Calculated properties

Compound	Space group	Method	Result
Tl$_{4}$SnS$_{3}$	Cm	r2SCAN+rVV10	magnetic moment per atom 0.00 μB/atom
InAl2As3	I-42d	r2SCAN+rVV10	ρ$_{calc}$ 4.48 g/cc; cohesion energy 3.74 eV/atom
(211)-oriented Mg$_{2}$TiNbO$_{5}$N surface	P1	r²SCAN	surface formation energy 1.09 J/m2
LiSrP	P6$_{3}$/mmc	r²SCAN	calculated minimum vertical gap between the valence and conduction bands 1.86 eV